DFT results

scalar-relativistic Hartree-Fock predicts that a pair of neutral Br and Ir atoms in vacuum (lowest electronic state found, relative to the separate atoms) (remark: not checked against measurements; lacks spin-orbit coupling, which matters here) has an interaction energy (1.1 Å apart) of 138.6 eV, an interaction energy (1.2 Å apart) of 87.26 eV, an interaction energy (1.3 Å apart) of 55.14 eV, an interaction energy (1.4 Å apart) of 34.73 eV, an interaction energy (1.5 Å apart) of 21.61 eV and an interaction energy (1.6 Å apart) of 13.12 eV.
r2SCAN+rVV10 predicts that ZrO2:Ba (3.12 cat%) in the monoclinic P21/c phase with compensating V_O on 1.56% of sites (clamped to the polar phase's (111) plane at +2% biaxial strain, in its own lowest orientation, one quasi-random Zr31BaO63 cell) (remark: not checked against measurements) has a mean static permittivity (at fixed strain) of 21.4, a static permittivity normal to the film (at fixed strain, with its long axis at about 55° to the film's normal, its twofold axis at about 55° to the film's normal and the normal within its obtuse angle) of 22.6, a mean optical permittivity of 5.00, a lowest principal static permittivity (at fixed strain) of 18.3, a middle principal static permittivity (at fixed strain) of 22.6 and a highest principal static permittivity (at fixed strain) of 23.3.
rev-vdW-DF2 gives SiClI2(ads) → SiClI(ads) + I(ads) on Si-terminated TaSi2(10-12) (remark: this method missed its lab check) an activation barrier from the adsorbed reactant of 0.09 eV.
transition-state theory on r2SCAN+rVV10 gives the reaction B-N + NH3 → B-NH2 + H-N of one molecule with one B-N bond in amorphous SiBCN network in which 8% of the atoms are hydrogen (simulation cell Si28B24N54C8H10) (at one 1.58 Å bond picked as typical, with the attacked B bonded to 3 N, and the leaving N to 3 B and 1 Si at angles of 103°, 106° and 136° to the bond) (remark: not checked against measurements; the glass is a bond-switching model; other bonds change too; this glass's gap and easiest reactions may be those of defects; may be several orders of magnitude too high; includes the molecule's move from another atom, where it may react more easily; no tunnelling or back reaction) a log10 of the rate constant in s⁻¹ (once the molecule is beside the bond, 25 °C) of -21.8.
PBEsol predicts that H atoms dispersed at random in the lattice interstices of cubic cobalt monosilicide (P213, cubic) (6.2 per 100 lattice sites) has a root-mean-square displacement of the atoms from their lattice sites of 0.04 Å, a largest principal strain against the perfect crystal at equal volume (in any cell, uncertain by up to 2 points) of 0.0 %, a mean number of Co neighbors of an interstitial of 3 and a mean number of Si neighbors of an interstitial of 1.2.
r2SCAN+rVV10 gives the reaction Si-O + HF → Si-F + H-O of one molecule with one Si-O bond in amorphous Si30B8O72 (borosilicate glass, 4 B : 15 Si) (at one 1.62 Å bond picked for a low transition state, with the attacked Si bonded to 4 O, and the leaving O to 2 Si at an angle of 130° to the bond) (remark: not checked against measurements; the glass is a bond-switching model) an energy of the molecule beside the bond before it reacts (relative to the free gas and the empty glass) of -0.51 eV.
binary-encounter-Bethe (BEB) theory on Hartree-Fock orbitals with an ωB97M-V threshold predicts that gaseous H2S (name: hydrogen sulfide) (remark: not checked against measurements) has an electron-impact ionization rate coefficient (Maxwellian electrons, kT = 2 eV) of 1.3e-16 m³/s, an electron-impact ionization rate coefficient (Maxwellian electrons, kT = 3 eV) of 1.1e-15 m³/s, an electron-impact ionization rate coefficient (Maxwellian electrons, kT = 5 eV) of 7e-15 m³/s and an electron-impact ionization rate coefficient (Maxwellian electrons, kT = 10 eV) of 3.5e-14 m³/s.
HSE06 + Boltzmann transport with a constant mean free path predicts that monoclinic Os4Al13 (C2/m, monoclinic) (r2SCAN structure, axes b < c < a) (remark: the same calculation in r2SCAN missed its lab check; so anisotropic that a polycrystal's value can lie far from the mean) has an ordinary weak-field Hall coefficient at 295 K (negative if electron-like) (averaged over directions) of 8.42 ×10⁻¹⁰ m³/C.
PBEsol ΔSCF on r2SCAN+rVV10 geometries predicts that an O atom (bonded to Mo, and to Hf of the surface) of intact adsorbed MoO2Cl2 on monoclinic HfO2(001) after fluorination, with 7.6 F atoms/nm² in bridge sites (coverage 0.95 per nm²) (remark: its lab check passed, but had no case like this; one of several forms of this termination; the surface is metastable, as it has a lower form; partly dissociated, with a bond stretched by over 18%) has a core-level O 1s binding energy (from the vacuum level of the adsorbate-free surface, calibrated to one measured line) of 536.95 eV and a core-level O 1s binding-energy shift (relative to the substrate's own line) of 0.43 eV.
PBEsol + Boltzmann transport with a constant relaxation time gives hexagonal LuAgSi (P-62m, hexagonal) (r2SCAN structure) (remark: the same calculation in r2SCAN missed its lab check on Hall coefficients for a constant mean free path; so anisotropic that a polycrystal's value can lie far from the mean) an ordinary weak-field Hall coefficient at 295 K (negative if electron-like) (field along a) of -30.9 ×10⁻¹⁰ m³/C, an ordinary weak-field Hall coefficient at 295 K (negative if electron-like) (field along c) of 49.3 ×10⁻¹⁰ m³/C and an ordinary weak-field Hall coefficient at 295 K (negative if electron-like) (averaged over directions) of -4.16 ×10⁻¹⁰ m³/C.
scalar-relativistic r2SCAN predicts that an isolated pair of neutral V and Cs atoms (lowest electronic state found, spin-unrestricted) has an expectation value of S² (2.2 Å apart) of 12, an expectation value of S² (2.4 Å apart) of 12, an expectation value of S² (2.6 Å apart) of 12 and an expectation value of S² (2.8 Å apart) of 12.
ωB97M-V/C-PCM//B3LYP-D4 gives the aqueous cleavage of the Si-N bond of SiF-NH at a corner of the cage Si4(NH)6, whose other corners bear H (a cluster model of silicon nitride) by F⁻ (3 further explicit waters, etchant at 1 mol/L, associative path) (remark: this method missed its lab check) a Gibbs energy of the reactant complex relative to the separated reactants (25 °C) of 33.3 kJ/mol, a Gibbs energy of the first transition state relative to the separated reactants (Si-F forms, 25 °C) of 61.8 kJ/mol, a Gibbs energy of the first intermediate relative to the separated reactants (adduct, 25 °C) of 26.0 kJ/mol, a Gibbs energy of the second transition state relative to the separated reactants (H transfer, 25 °C) of 51.6 kJ/mol, a Gibbs energy of the second intermediate relative to the separated reactants (adduct, 25 °C) of 37.7 kJ/mol and a Gibbs energy of the product complex relative to the separated reactants (25 °C) of -64.0 kJ/mol.
r2SCAN predicts that an O atom (bonded to 4 In; 2.65 Å from the defect) at an O vacancy holding two H (charge 0; as two H on metals; the missing O was bonded to 4 In; nearest metals In at 2.1 Å, In at 2.2 Å, In at 2.3 Å, In at 2.3 Å and In at 3.4 Å) in a-InGaZnO (In:Ga:Zn = 10:1:1) (remark: not checked against measurements; a learned potential made the glass; with the core hole its sign may differ) has an initial-state O 1s binding-energy shift (relative to its element's mean in the defect-free film) of -0.03 eV and an initial-state O 1s binding-energy shift (relative to the same atom without the defect) of 0.30 eV.
one-shot HSE06 on r2SCAN+rVV10 orbitals and geometries gives an unsupported (101) slab of rutile TiO2 (space group P42/mnm) containing 5 cation layers (bare) (remark: not checked against measurements; one-shot gaps come out too wide in this compound; the k-mesh can miss a band edge) an electron affinity (mean of both faces) of 3.62 eV and a computed band gap (counting any surface states) of 4.0 eV.
HSE06 on r2SCAN geometries gives an O atom (bonded to 3 In and 1 Zn; 3.42 Å from the defect) at interstitial H (charge +1; as a hydroxyl; nearest metals In at 2.6 Å, In at 2.6 Å, Zn at 2.7 Å, Zn at 2.8 Å and Zn at 3.0 Å) in In-Zn-O in the amorphous phase (In:Zn at. ratio 2:1) (remark: such values missed their lab check; a learned potential made the glass; includes a lasting rearrangement of the glass) a quadrupole coupling C_Q of ¹⁷O of -1.19 MHz.
LAK + Boltzmann transport with a constant mean free path predicts that orthorhombic LaAg2 (Imma, orthorhombic) (r2SCAN structure, axes a < b < c) (remark: the same calculation in r2SCAN missed its lab check; a component's sign depends on the scattering that is assumed) has an ordinary weak-field Hall coefficient at 295 K (negative if electron-like) (field along a) of -3.26 ×10⁻¹⁰ m³/C, an ordinary weak-field Hall coefficient at 295 K (negative if electron-like) (field along b) of 1.25 ×10⁻¹⁰ m³/C, an ordinary weak-field Hall coefficient at 295 K (negative if electron-like) (field along c) of -0.135 ×10⁻¹⁰ m³/C and an ordinary weak-field Hall coefficient at 295 K (negative if electron-like) (averaged over directions) of -0.715 ×10⁻¹⁰ m³/C.